With r2SCAN+rVV10, we obtain for FeNiCuKrS4 in P1, No. 1 (remark: the magnetic order is undecided) a magnetic moment of 0.12 μB per atom. Calculations on the (1 0 2) face of GaCu2BS4 in I-42m, No. 121 with r2SCAN+rVV10 yield an ionization energy of 5.50 eV.